Computed values

Compound & System & Theory & Remark & Local cation–anion polar displacement normal to the interface at cation plane 7 [Å] & Local cation–anion polar displacement normal to the interface at cation plane 8 [Å] \\
\hline
a shorted capacitor of wurtzite Al0.67Sc0.33N (0001) between Pt(111) electrodes & 8 cation planes thick, ordered alloy with zigzag chains of the rarer cation, fcc Pt strained to fit the film, abrupt single-domain model, polarized from bottom to top, with one added N atom in the layer of cation plane 6 from the bottom, one per 55 Å², neutral cell, planes counted from the interface that the polarization points away from & r2SCAN+rVV10 & not checked against measurements & 0.49 & 0.53 \\